{"compound": "amorphous oxide of In and Zn in the atomic ratio 1:3", "system": "Zn atom (bonded to 4 O; 3.21 Å from the defect) at interstitial H (charge -1; as H on metal; nearest metals Zn at 1.6 Å, Zn at 1.9 Å, In at 2.9 Å, Zn at 3.0 Å and Zn at 3.0 Å)", "method": "LAK on r2SCAN geometries", "remark": "such values missed their lab check; a learned potential made the glass; usually not the lowest form at this charge", "⁶⁷Zn quadrupole coupling C_Q (eQV_zz/h) [MHz]": 20.6}
{"compound": "amorphous-phase InGaZnO4", "system": "Zn atom (bonded to 5 O at 1.97 to 2.24 Å), defect-free, quenched sample 6", "method": "HSE06 on r2SCAN geometries", "remark": "such values missed their lab check; a learned potential made the glass", "⁶⁷Zn quadrupole coupling C_Q (eQV_zz/h) [MHz]": 23.1}
{"compound": "amorphous In-Ga-Zn oxide (In:Ga:Zn = 1:3:6)", "system": "Zn atom (bonded to 4 O; 3.67 Å from the defect) at interstitial H (charge +1; as a hydroxyl; nearest metals Zn at 2.5 Å, Zn at 2.5 Å, Zn at 2.5 Å, In at 2.6 Å and Zn at 3.1 Å)", "method": "r2SCAN", "remark": "such values missed their lab check; a learned potential made the glass", "⁶⁷Zn quadrupole coupling C_Q (eQV_zz/h) [MHz]": 25.1, "electric-field-gradient (EFG) asymmetry η": 0.39}
{"compound": "amorphous In-Ga-Zn oxide (In:Ga:Zn = 2:1:1)", "system": "Zn atom (bonded to 4 O at 1.94 to 2.17 Å), defect-free, quenched sample 1", "method": "r2SCAN with semicore states", "remark": "such values missed their lab check; a learned potential made the glass", "⁶⁷Zn quadrupole coupling C_Q (eQV_zz/h) [MHz]": 23.8}
{"compound": "In-Ga-Zn oxide (amorphous, 3:1:2 metal atomic ratio)", "system": "Zn atom (bonded to 4 O; 3.58 Å from the defect) at interstitial H (charge +1; as a hydroxyl; nearest metals Zn at 2.3 Å, Zn at 2.4 Å, In at 2.6 Å, In at 2.6 Å and In at 2.8 Å)", "method": "r2SCAN", "remark": "such values missed their lab check; a learned potential made the glass", "⁶⁷Zn quadrupole coupling C_Q (eQV_zz/h) [MHz]": -14.4, "electric-field-gradient (EFG) asymmetry η": 0.48}
{"compound": "amorphous oxide of Ga and Zn in the atomic ratio 1:1", "system": "Zn atom (bonded to 4 O at 1.94 to 2.18 Å), defect-free, quenched sample 2", "method": "LAK on r2SCAN geometries", "remark": "such values missed their lab check; a learned potential made the glass", "⁶⁷Zn quadrupole coupling C_Q (eQV_zz/h) [MHz]": 25.5}
{"compound": "In-Ga-Zn oxide (amorphous, 2:1:3 metal atomic ratio)", "system": "Zn atom (neighbours O at 1.93, 2.09 and 2.12 Å; H at 1.62 Å; nearest metal Zn at 2.94 Å; 1.62 Å from the defect) at an O vacancy holding two H (charge 0; as two H on metals; the missing O was bonded to 1 In, 1 Ga and 2 Zn; nearest metals Ga at 1.9 Å, Zn at 2.1 Å, Zn at 2.1 Å, In at 2.4 Å and Zn at 3.3 Å)", "method": "LAK on r2SCAN geometries", "remark": "such values missed their lab check; a learned potential made the glass", "⁶⁷Zn quadrupole coupling C_Q (eQV_zz/h) [MHz]": -27.6, "electric-field-gradient (EFG) asymmetry η": 0.26}
{"compound": "In-Ga-Zn oxide (amorphous, 1:3:2 metal atomic ratio)", "system": "Zn atom (neighbours O at 1.90, 1.94, 2.02, 2.30 and 2.39 Å; nearest metal In at 2.80 Å; 2.41 Å from the defect) at an O vacancy (charge +2; the missing O was bonded to 1 In, 1 Ga and 1 Zn; nearest metals In at 2.4 Å, Zn at 2.4 Å, Ga at 3.2 Å, Ga at 3.3 Å and In at 3.4 Å)", "method": "r2SCAN", "remark": "such values missed their lab check; a learned potential made the glass; includes a lasting rearrangement of the glass", "⁶⁷Zn quadrupole coupling C_Q (eQV_zz/h) [MHz]": 43.1, "electric-field-gradient (EFG) asymmetry η": 0.67}
{"compound": "In-Ga-Zn oxide (amorphous, 1:1:4 metal atomic ratio)", "system": "Zn atom (bonded to 4 O at 1.89 to 1.98 Å), defect-free, quenched sample 3", "method": "r2SCAN with semicore states", "remark": "such values missed their lab check; a learned potential made the glass", "⁶⁷Zn quadrupole coupling C_Q (eQV_zz/h) [MHz]": -13.3}
{"compound": "In-Ga-Zn oxide (amorphous, 2:1:2 metal atomic ratio)", "system": "Zn atom (bonded to 4 O at 1.91 to 2.02 Å), defect-free, quenched sample 2", "method": "r2SCAN with semicore states", "remark": "such values missed their lab check; a learned potential made the glass", "⁶⁷Zn quadrupole coupling C_Q (eQV_zz/h) [MHz]": 26.9}
{"compound": "amorphous oxide of In and Zn in the atomic ratio 1:1", "system": "Zn atom (bonded to 4 O at 1.96 to 2.27 Å), defect-free, quenched sample 3", "method": "r2SCAN", "remark": "such values missed their lab check; a learned potential made the glass; the sign means little, as η is near 1", "⁶⁷Zn quadrupole coupling C_Q (eQV_zz/h) [MHz]": 20.8, "electric-field-gradient (EFG) asymmetry η": 0.99}